First-principles data

compound  case  theory  shortest bond from adsorbate N to surface Ru [Å]  longest N-H bond length within the adsorbate [Å]
NH3 adsorbed on the Ru(10-15) surface with 1.8 preadsorbed acetylacetonate ligands per nm²  1.69 nm² cell, acac: acetylacetonate  rev-vdW-DF2  2.19  1.03